DFT results

When Al2Ga2InP5 in Imm2 is calculated with PET-OMAD-S (machine-learned potential), the Debye temperature derived from elastic moduli is 394.6 K. We ran PET-OMat-S (machine-learned potential) on a neutral Al vacancy (site 1 of 3) in Al5B2P7 in Cm (28-atom cell, from the pure elements) and found that its defect formation enthalpy ΔHf is 3.41 eV.